r²SCAN predicts that orthorhombic Cu₅AuAg₂ (Amm2) (under 5 GPa) has a density of states within about 0.2 eV of the Fermi level of 0.265 states/eV per atom.